Computed values

orthorhombic TiBaO3 (space group C2221, orthorhombic), Ba vacancy, Wyckoff site 8c, atomic coordinates 0.01, 0.33, 0.1 by DFT-HSE06 => transition level above valence band (+3/+2) 1.08 eV, transition level below conduction band (+3/+2) 2.52 eV, transition level above valence band (+2/-2) 1.19 eV, transition level below conduction band (+2/-2) 2.42 eV
rhombohedral GaGeTe (space group R-3m, rhombohedral), Ge vacancy by DFT-HSE06 => transition level above valence band (0/-1) 0.03 eV, transition level below conduction band (0/-1) 0.87 eV, transition level above valence band (-1/-2) 0.10 eV, transition level below conduction band (-1/-2) 0.80 eV
GeIrSe (space group P21), F on Se's site, site 2a at 0.34 0.26 0.94 by r2SCAN with HSE06 band edges => transition level above valence band (+1/0) 0.55 eV, transition level below conduction band (+1/0) 0.80 eV, transition level above valence band (0/-1) 0.66 eV, transition level below conduction band (0/-1) 0.69 eV
orthorhombic HfO2 (space group Pca21, orthorhombic), Mg-H pair (Mg_Hf–H_i) by DFT-HSE06 (remark: the host may rearrange around Mg_Hf–H_i(+2); a lower state of Mg_Hf–H_i(+2) may be missing; the host may rearrange around Mg_Hf–H_i(+1)) => transition level above valence band (+2/+1) 0.50 eV, transition level below conduction band (+2/+1) 5.58 eV
2H-MoS2 (space group P63/mmc, hexagonal), C-Ta pair (C_S–Ta_Mo) by DFT-r2SCAN => transition level above valence band (-1/-2) 0.89 eV
hexagonal antiperovskite Ba3SbN (space group P63/mmc), Sb on N's site by DFT-HSE06 => transition level above valence band (+2/0) 0.79 eV, transition level below conduction band (+2/0) 0.64 eV
cubic ZrBaO3 (space group Pm-3m, cubic), Ba vacancy by r2SCAN with HSE06 band edges => transition level above valence band (+2/+1) 0.13 eV, transition level below conduction band (+2/+1) 4.55 eV, transition level above valence band (-1/-2) 0.51 eV, transition level below conduction band (-1/-2) 4.17 eV
monoclinic BeAs2 (space group C2/c, monoclinic), As vacancy, reduced coordinates (0, 0.07, 0.25), position 4e by r2SCAN with HSE06 band edges (remark: further charges may be stable) => transition level above valence band (+1/0) 0.54 eV, transition level below conduction band (+1/0) 0.47 eV
LaSbO4 (space group P21/c), Eu on La's site by r2SCAN with HSE06 band edges => transition level above valence band (+1/0) 0.86 eV, transition level below conduction band (+1/0) 4.10 eV, transition level above valence band (0/-1) 3.53 eV, transition level below conduction band (0/-1) 1.43 eV
orthorhombic LaPS (space group Pnma, orthorhombic), Cl on the S site, Wyckoff site 4c, atomic coordinates 0.01, 0.25, 0.31 by DD-RSH-CAM => transition level above valence band (+1/0) 0.74 eV, transition level below conduction band (+1/0) 0.02 eV
orthorhombic GaY3S6 (space group Cmc21, orthorhombic), Ga-on-S antisite, at (0, 0.46, 0.77), Wyckoff 4a by DD-RSH-CAM (remark: further charges may be stable) => transition level above valence band (0/-1) 2.58 eV, transition level below conduction band (0/-1) 0.96 eV, transition level above valence band (-1/-2) 3.05 eV, transition level below conduction band (-1/-2) 0.49 eV, transition level above valence band (-2/-3) 3.45 eV, transition level below conduction band (-2/-3) 0.09 eV
orthorhombic CaGaO4B (space group Ccc2, orthorhombic), Li on the Ca site by r2SCAN with HSE06 band edges => transition level above valence band (0/-1) 2.01 eV, transition level below conduction band (0/-1) 3.84 eV
tetragonal BeCd4Se5 (space group I-4, tetragonal), Be interstitial by DFT-HSE06 (remark: further charges may be stable) => transition level above valence band (+2/+1) 1.89 eV, transition level below conduction band (+2/+1) 0.08 eV, transition level above valence band (+1/0) 1.95 eV, transition level below conduction band (+1/0) 0.02 eV
Dy2OS2 (space group P21/c), O vacancy by DD-RSH-CAM (remark: further charges may be stable; 4f levels left out) => transition level above valence band (+2/+1) 2.06 eV, transition level below conduction band (+2/+1) 1.90 eV, transition level above valence band (+1/0) 2.83 eV, transition level below conduction band (+1/0) 1.13 eV
diamond-cubic Ge (space group Fd-3m, cubic), B-H pair (B_Ge–H_i) by DFT-r2SCAN (remark: at or just beyond a band edge in HSE06) => transition level above valence band (0/-2) 0.58 eV
alpha-La2S3, Hf on the La site, Wyckoff site 4c, atomic coordinates 0.26, 0.25, 0.96 by DFT-HSE06 => transition level above valence band (+1/0) 1.71 eV, transition level below conduction band (+1/0) 0.02 eV
cotunnite-type CaH2 (space group Pnma), Mg on Ca's site by r2SCAN with HSE06 band edges => transition level above valence band (+2/0) 1.05 eV, transition level below conduction band (+2/0) 3.01 eV
monoclinic In2CaF8 (space group C2/m, monoclinic), O on the F site, crystallographic position 8j, x/a = 0.14, y/b = 0.19, z/c = 0.32 by r2SCAN with HSE06 band edges (remark: further charges may be stable) => transition level above valence band (+3/+2) 1.06 eV, transition level below conduction band (+3/+2) 5.84 eV, transition level above valence band (+2/+1) 1.41 eV, transition level below conduction band (+2/+1) 5.49 eV, transition level above valence band (+1/0) 1.92 eV, transition level below conduction band (+1/0) 4.98 eV
CdAl4As4Se (space group R3m), Co on Al's site, site 3a at 0 0 0.4 by r2SCAN with HSE06 band edges => transition level above valence band (+1/0) 0.32 eV, transition level below conduction band (+1/0) 1.92 eV, transition level above valence band (0/-1) 0.78 eV, transition level below conduction band (0/-1) 1.46 eV
tetragonal ordered Mg0.5Hg0.5SnP2 (space group I-4, tetragonal), Sn vacancy, Wyckoff position 2d (0, 0.5, 0.75) by r2SCAN+rVV10 with HSE06 band edges => transition level above valence band (+2/+1) 0.26 eV, transition level below conduction band (+2/+1) 1.09 eV, transition level above valence band (+1/0) 0.31 eV, transition level below conduction band (+1/0) 1.04 eV
Mg2OSe (space group Pmmn), F on Se's site by r2SCAN with HSE06 band edges => transition level above valence band (+1/0) 3.00 eV, transition level below conduction band (+1/0) 0.57 eV, transition level above valence band (0/-1) 3.16 eV, transition level below conduction band (0/-1) 0.41 eV
luzonite-type In0.25Ga0.75P, P interstitial by r2SCAN with HSE06 band edges => transition level above valence band (+3/+1) 0.14 eV, transition level below conduction band (+3/+1) 1.91 eV, transition level above valence band (+1/0) 0.63 eV, transition level below conduction band (+1/0) 1.42 eV, transition level above valence band (0/-1) 1.36 eV, transition level below conduction band (0/-1) 0.69 eV
MgZn4S5 (space group P3m1), Zn vacancy, site 1b at 1/3 2/3 0.7 by r2SCAN with HSE06 band edges => transition level above valence band (-1/-2) 1.43 eV, transition level below conduction band (-1/-2) 2.02 eV
tetragonal Sc2TeO6 (space group P42/mnm, tetragonal), O vacancy, Wyckoff position 4f (0.29, 0.29, 0) by DFT-HSE06 (remark: further charges may be stable) => transition level above valence band (+2/0) 1.87 eV, transition level below conduction band (+2/0) 2.47 eV
bixbyite Y2O3, Ca-Hf pair (Ca_Y–Hf_Y) by PBE0 (remark: at or just beyond a band edge in HSE06) => transition level above valence band (-1/-2) 6.16 eV, transition level below conduction band (-1/-2) 0.22 eV
monoclinic ZnGaInO4 (space group P2/m, monoclinic), N-vacancy pair (N_O–V_Zn), ordered alloy by PBE0 (remark: the host may rearrange around N_O–v_Zn(+1); N_O–v_Zn can rearrange into a lower defect) => transition level above valence band (+1/-2) 2.62 eV
beta-Ga2O3, Li-Zn pair (Li_Ga–Zn_Ga) by DFT-HSE06 (remark: the host may rearrange around Li_Ga–Zn_Ga(+1)) => transition level above valence band (+1/0) 1.11 eV, transition level below conduction band (+1/0) 3.08 eV
tetragonal PtSm2BaO5 (space group P4/mbm, tetragonal), K on the Ba site by DFT-HSE06 (remark: further charges may be stable; 4f levels left out) => transition level above valence band (0/-1) 0.40 eV, transition level below conduction band (0/-1) 3.49 eV
zinc-blende SiGe (space group F-43m), P on Si's site next to a vacancy of Si, an ordered alloy by DFT-HSE06 (remark: P_Si–v_Si(+1) can rearrange into a lower defect; P_Si–v_Si can rearrange into a lower defect) => transition level above valence band (+1/0) 0.06 eV, transition level below conduction band (+1/0) 1.03 eV
tetragonal In2Ba3O6 (space group I4/mmm, tetragonal), In interstitial by r2SCAN with HSE06 band edges (remark: further charges may be stable) => transition level above valence band (+3/+2) 2.00 eV, transition level below conduction band (+3/+2) 0.09 eV, transition level above valence band (+2/+1) 2.05 eV, transition level below conduction band (+2/+1) 0.04 eV, transition level above valence band (+1/0) 2.09 eV, transition level below conduction band (+1/0) 0.01 eV
quartz-type GeO2, oxygen divacancy (V_O–V_O) by DFT-r2SCAN (remark: v_O–v_O(+2) may not be converged) => transition level above valence band (+2/0) 1.85 eV
two-layer pseudowollastonite (CaSiO3), C on the O site, crystallographic site 8f, atomic coordinates (0.11, 0.31, 0.75) by DFT-HSE06 (remark: further charges may be stable) => transition level above valence band (+4/+2) 0.79 eV, transition level below conduction band (+4/+2) 5.75 eV, transition level above valence band (+2/+1) 1.88 eV, transition level below conduction band (+2/+1) 4.66 eV, transition level above valence band (+1/0) 3.03 eV, transition level below conduction band (+1/0) 3.51 eV